Calculated properties

formula; symmetry; case; functional; remark; result
rhombohedral BaTiO3; -; Ru interstitial (Ru_i); HSE06; "a lower state may be missing; less sure for a partly filled d or f shell; the host's gap is unsure; this method missed its lab check"; "charge-state transition level (4+/3+) referenced to the VBM 1.06 eV; charge-state transition level (4+/3+) under the CBM 3.09 eV; charge-state transition level (3+/2+) referenced to the VBM 2.13 eV; charge-state transition level (3+/2+) under the CBM 2.03 eV; charge-state transition level (2+/+) referenced to the VBM 2.39 eV; charge-state transition level (2+/+) under the CBM 1.77 eV"
thermal atomic layer deposition of NiSi from Ni(EtCp)2, SiHCl3 and H2 (pulsed in that order) on NiSi(111) terminated by both nickel and silicon; -; doses: 10 Pa for 2 s then 100 Pa for 10 s then 100 Pa for 10 s, with 5 s purges; a mean-field microkinetic model on optB88-vdW//rev-vdW-DF2 (worse than guessing on published processes); "this model missed its lab check; growth from the precursor alone may be false; the model has no sink for the precursor's carbon, so any that stays limits growth; unlimited, CVD-like growth from an endless supply of gas, off the film's composition, with solid C favoured"; "net per-cycle Ni growth at 300 °C 0.24 atoms/nm²; net per-cycle Si growth at 300 °C 0.00 atoms/nm²; net per-cycle Ni growth at 400 °C 8.7 atoms/nm²; net per-cycle Si growth at 400 °C 0.00 atoms/nm²"
Ir(C2H4)2(C5H7O2) on CO-precovered Ir(211) (7.7 CO per nm²); -; 1.82 nm² cell, acac: acetylacetonate; RPBE//rev-vdW-DF2; "the same calculation in rev-vdW-DF2 missed its lab check on clean surfaces; it may split as it lands"; weakening of adsorption relative to the clean surface (positive if weaker) 3.41 eV
substitutional Si on the C site near the interface of SiO2 on the polar faces of 4H-SiC, model 3; -; 0.7 Å into the 4H-SiC from interface 1, the Si face, (0001), of 4H-SiC against SiO2, at a site bonded to 4 Si, Fermi level at the VBM of 4H-SiC, against Si and graphite; r2SCAN; "one site in one model; not checked against measurements"; "formation energy (q = +2) 3.43 eV; formation energy (q = 0) 2.73 eV"
aqueous silicon–hydrogen bond oxidation in the Si(SiH3)3–H cluster model of Si with H2O2 as the oxidizer; -; +1 explicit H2O, [etchant] = 1 M, multi-step oxidation mechanism; PBE0-D3(BJ)/SMD//B3LYP-D4; this method missed its lab check; "Gibbs free energy of activation ΔG‡ at 25 °C for the greatest climb from the reactants or any previously reached minimum 149.0 kJ mol⁻¹; log10 of the Eyring rate constant per bond (s⁻¹) at 25 °C and 1 M etchant -13.3"
wurtzite AlN; P63mc; Ge on Al's site next to Li on Al's site, charge +1, spin 1, about C1 symmetry, nucleus: Al with 4 N at 1.86 to 1.89 Å, 1.89 Å from the atom with the most spin; r²SCAN on HSE06 geometries; "the ground state is unsure; the isotropic part lacks core polarization"; "a_iso(²⁷Al) -13.7 MHz; b(²⁷Al) = (A_∥ − A_iso)/2 0.38 MHz"
V_O near the Al2O3/Ge(001) interface; -; 0.4 Å into the amorphous Al2O3 film, measured from interface 1 (top (001) surface of Ge in contact with Al2O3), mixed-coordination site (1 Al, 2 Ge); HISS; "one site in one model; a metastable level in HSE06; includes a wider rearrangement of the stack; the carrier is trapped on other atoms nearby; its rebonding leaves an atom further out short of a bond; the same calculation in HSE06 missed its lab check"; thermodynamic charge-state transition energy (-1/-2) from the top of the germanium valence band 0.79 eV
(110) MgF2 surface; -; ligand transfer F* + Al(C2H5)3 → C2H5* + AlF(C2H5)2, which hands C2H5 to a top Mg atom (originally bonded to 5 F), 1.58 nm² surface cell; HSE06-D3(BJ)//r²SCAN+rVV10; not checked against measurements; "energy of adsorption before the reaction step (negative if bound) -1.85 eV; reaction energy from the separated reactants to the separated products 1.63 eV; energy of the adsorbed products relative to the separated reactants, before desorption -1.11 eV; desorption energy of the product molecule 2.73 eV; overall reaction energy for the lowest-energy surface structure found, separated reactants to separated products 1.35 eV"
crystalline GaP (F-43m) containing 6.25 S_P impurities per hundred P sites (1.5×10²¹ cm⁻³); -; periodically repeated neutral dopants, lattice constants fixed at the undoped r2SCAN values, no SOC; LAK on r²SCAN geometries; not checked against measurements; "energy shift on doping of the lowest component of the split conduction band minimum -0.097 eV; spectral weight of the lowest level formed by splitting of the conduction band edge E_c 85 %; ΔE_C on doping, 2nd-lowest sublevel of the split edge 0.267 eV; unfolding weight of the second CBM sublevel in order of increasing energy 13 %"
gaseous OsF6; -; name: osmium hexafluoride; G0W0@ωB97X-D3(BJ)//ωB97X-D3(BJ); not checked against measurements; "ionization energy of occupied level 13, counted from the highest, degenerate levels grouped 37.5 eV; ionization energy of occupied level 14, counted from the highest, degenerate levels grouped 38.2 eV"
amorphous multicomponent oxide with In, Ga and Zn cations in a mole ratio of 2:3:1; -; "O atom (bonded to 2 In and 1 Ga; 3.58 Å from the defect) at an O vacancy (charge +2; the missing O was bonded to 1 In and 2 Ga; nearest metals Ga at 2.3 Å, Ga at 2.4 Å, In at 2.6 Å, Zn at 2.8 Å and Ga at 3.1 Å)"; LAK on r²SCAN geometries; "such values missed their lab check; a learned potential made the glass; includes a lasting rearrangement of the glass"; oxygen-17 quadrupolar coupling C_Q 4.55 MHz
Hf located at the Σ7 (321)[-111] symmetrical tilt grain boundary in body-centred cubic Mo; -; Mo substitutional site, 2.0 Å off the boundary plane, 1 solute/0.93 nm²; r2SCAN; this method missed its lab check; E_seg relative to a substitutional site in bulk Mo (negative if bound) 0.11 eV
amorphous Ga-Zn mixed oxide with a molar Ga-to-Zn ratio of 1:1; -; "O atom (bonded to 1 Ga and 3 Zn; 3.61 Å from the defect) at an O vacancy (charge +2; the missing O was bonded to 3 Ga; nearest metals Ga at 1.8 Å, Ga at 2.2 Å, Ga at 2.5 Å, Zn at 2.9 Å and Zn at 3.8 Å)"; r2SCAN; "not checked against measurements; a learned potential made the glass; includes a lasting rearrangement of the glass; without the cell's charged background, about 0.2 eV higher per unit of positive charge; with the core hole its sign may differ"; "initial-state contribution to the O 1s binding energy shift from the average over O atoms in the defect-free film 0.11 eV; initial-state O 1s core-level binding energy shift relative to the same atom in the defect-free structure -0.18 eV"
zinc-blende ZnS(110) with H2S at 1:1 to the top-layer Zn, one third of it dissociated into SH and H; -; etch step *Zn + *SH + HCl(g) → *Zn-Cl + H2S(g) (HCl turning SH into H2S), 1.22 nm² surface cell; r²SCAN+rVV10; "not checked against measurements; the reference surface relaxed to a lower form"; "energy of adsorption before the reaction step (negative if bound) -0.37 eV; reaction energy from the separated reactants to the separated products -0.40 eV; best-site net reaction energy including product desorption, relative to the separated reactants -0.41 eV"
OsSi; Pm-3m; free-standing 1.03 nm thick (100) film, 7 atomic layers, both faces Si-terminated; PBEsol on rescaled r²SCAN geometries; this method missed its lab check on elements' work functions; workfunction ϕ 5.17 eV
gaseous SnMe3Br; -; name: bromotrimethyltin; binary-encounter-Bethe (BEB) theory on Hartree-Fock orbitals with an ωB97M-V threshold; this method missed its lab check; peak total electron-impact ionisation cross-section 16.9 Å²
cubic diamond (C); -; As–C defect pair (As_C–C_i), Cs geometry, charge q = -1; RPBE at r²SCAN's lattice; the defect has a further local mode, which wasn't calculated; average C–C bond length over 3 bonds to the defect C 1.365 Å
SiH3SiH2SiH2 adsorbed on the I-precovered Si-terminated C54-TiSi2(111) surface (5.9 I/nm²); -; surface cell area 1.36 nm²; r²SCAN+rVV10//rev-vdW-DF2; "the same calculation in rev-vdW-DF2 missed its lab check on clean surfaces; the surface itself rearranges; an adsorbed state may be short-lived; the layer has a lower arrangement that the search missed"; "formation energy relative to SiH4(g) and H2(g) -0.44 eV; weakening of adsorption relative to the clean surface (positive if weaker) 0.36 eV"
4H-SiC; No. 186; S–F defect pair (S_C–F_i), 4H polytype, charge +1, Cs symmetry, local vibrational mode: the only one found about its light atoms, mostly of atoms other than the defect's F, in a phonon gap; r2SCAN; further local modes may be missing; "fraction of the mode's kinetic energy on a C atom 2.29 Å from the defect's F atom (larger fraction of 2 such atoms) 0.52; fraction of the mode's kinetic energy on a C atom 2.29 Å from the defect's F atom (smaller fraction of 2 such atoms) 0.10; mode KE fraction on one nearby Si 0.07; kinetic energy distribution (KED) fraction for one silicon atom 1.93 Å from the defect's fluorine 0.04; kinetic energy distribution (KED) fraction for one carbon atom 2.34 Å from the defect's fluorine 0.02"
gas-phase protolysis SiH(N(CH3)2)3 + N2H4 → Si(N(CH3)2)3(NHNH2) + H2; -; -; r²SCAN-D4//ωB97X-D3(BJ); the same calculation in ωB97M-V missed its lab check on activation energies; activation enthalpy ΔH‡ at 298 K for the singlet pathway from isolated reactants 127.6 kJ mol⁻¹
diffusion of the pair of substitutional S and a vacancy on Si sites along the coincidence interface of Si-terminated CoSi2(111) with Ta-terminated WC-type TaN(0001); -; surface cell ratio 7:12, misorientation 10.9°, ε1 = -2.2% and ε2 = -2.2% in TaN; PBEsol; "the same calculation in r2SCAN missed its lab check; an idealized interface"; point-defect segregation energy from bulk CoSi2 (negative if exothermic) -1.93 eV
Ti3AlC(001)/a-HfO2/Ti3AlC(001) stack; -; "O vacancy (3.8 Å into the amorphous HfO2 from the electrode's outer plane; nearest its centre are Hf at 2.0 Å, Hf at 2.0 Å and Hf at 2.4 Å) in a stack"; PBEsol on r²SCAN geometries; "atoms' shifts narrowly missed their lab check; one small model of the interface; the stack's own moments are left out"; defect-induced O 1s BE shift in the initial-state approximation (one atom, 3.6 Å from the defect center) -0.05 eV
Zn-doped monoclinic Hf0.5Zr0.5O2 (P21/c) with Zn on 3.12% of cation sites and charge-compensating vacancies on 1.56% of O sites; -; coherent with the (111) plane of the polar phase at +2% biaxial strain, in its own most stable orientation, one SQS supercell (Zr16Hf15ZnO63); HSE06 on r²SCAN+rVV10 geometries; not checked against measurements; total energy difference with respect to the Pca2_1 ferroelectric film -8.5 meV per formula unit
hexagonal Ta5N6; No. 193; W interstitial (W_i); optB86b-vdW on r²SCAN geometries; not checked against measurements; heat of solution of W from bulk tungsten 3.24 eV
shorted FeCAP made of (001)-oriented Pca21 ZrO2 and (0001)-oriented, nitrogen-terminated MoN electrodes; -; single-domain slab with 8 cation planes, MoN in the NiAs structure strained to fit it, atomically abrupt interfaces, polarization measured from the cubic fluorite structure; TASK on r²SCAN+rVV10 geometries; "the same calculation in HSE06 missed its lab check; the electrode is strained by up to 7.6%; an electrode reconstructed"; hole barrier height for polarization directed toward the interface 1.24 eV
tetragonal SrTiO3; I4/mcm; vanadium (V, which isn't a vacancy) on Ti's site, net spin 1 μB at charge 0 and 2 μB at charge -1; r2SCAN; "depends on the cell's size; may include a distortion of the host itself; such energies were too low in their lab check"; "vertical photoionization energy for electron emission from charge state -1 0.99 eV; E_em for hole capture at q = -1 (vertical, if radiative) 1.31 eV"
first-order saddle point on the gas-phase protolysis pathway from BClI2 + HI to BI3 + HCl; -; S = 0 pathway; ωB97X-D3(BJ); -; "d(B–Cl) of the breaking bond 1.95 Å; Mayer bond index of the breaking B···Cl bond 0.88; d(H–I) of the breaking bond 1.85 Å; Mayer bond index of the breaking H···I bond 0.54; length of the developing boron–iodine bond 2.34 Å; MBO of the forming B–I bond 0.84"
substitutional Zr on the Ti site in amorphous Ru50Ti50; -; mean across local environments, one per site; r2SCAN; "not checked against measurements; a learned potential made the glass; only 1 site gave a value"; substitutional energy with respect to bulk zirconium and bulk titanium 0.52 eV
gaseous BiCl; -; name: bismuth monochloride; binary-encounter-Bethe (BEB) theory on G0W0 levels//ωB97X-D3(BJ); not checked against measurements; peak position of the electron-impact ionization cross section 54 eV
Ga dangling bond (backed by three N) with added SH near the interface of Al2SiO5 on GaN(0001); -; in the GaN, 0.8 Å away from interface 1 with Al2SiO5, gallium face (0001); HSE06; "one site in one model; the site was built around H, so may be tight; a lower structure may be missing; the passivant also bonds to other atoms; a nearby site is lower; a lower state of another sort isn't counted; its depth differs with its charge; not checked against measurements"; "BE relative to a free SH radical (positive = bound), charge state 0 initial and final 0.96 eV; E_b(SH) relative to the isolated SH radical, E_b > 0 if bound, E_F = E_C of GaN 0.96 eV"
amorphous Ga-Zn oxide (Ga:Zn = 1:2); -; "Zn atom (bonded to 4 O; 3.20 Å from the defect) at an O vacancy holding one H (charge +1; as H on metal; the missing O was bonded to 1 Ga and 3 Zn; nearest metals Ga at 1.9 Å, Zn at 2.0 Å, Zn at 2.5 Å, Zn at 2.6 Å and Zn at 3.5 Å)"; HSE06 on r²SCAN geometries; "such values missed their lab check; a learned potential made the glass"; ⁶⁷Zn NQCC (C_Q) -24.1 MHz
sinoite (Si2N2O); -; C–P defect pair (C_N–P_Si), ground-state configuration in each charge state; HSE06; not checked against measurements; "V_rel (q = 0) -1.0 Å^3; dE_f/dε for biaxial strain in the (001) plane, tension positive, q = 0 36 meV/%; strain coefficient of the formation energy for uniaxial stress along [100], tension positive, charge state q = 0 27 meV/%"